Calculated properties

## β-Si3N4(0001) with 6.0 OH and 6.0 NH per nm², etch step (*N)Si(OH)3 + H2O(g) + H2O(g) → *NH + H2O(g) + Si(OH)4(g) (H2O breaking the last Si-N back bond, with a second H2O as the proton's relay; once the site has reacted with 2 H2O), 1.50 nm² cell
HSE06-D3(BJ)//r2SCAN+rVV10 results
remark: one edge is a state of the slab's back; the reference surface relaxed to a lower form; the surface is metastable, as it has a lower form
calculated gap of the thin slab with its surface states (before the step): 5.02 eV
highest occupied level of the slab (before the step, relative to vacuum): -7.11 eV
lowest unoccupied level of the slab (before the step, relative to vacuum): -2.09 eV
calculated gap of the thin slab with its surface states (at the transition state): 5.05 eV
calculated gap of the thin slab with its surface states (after the step, with any gaseous product gone): 5.02 eV
highest occupied level of the slab (after the step, with any gaseous product gone, relative to vacuum): -7.07 eV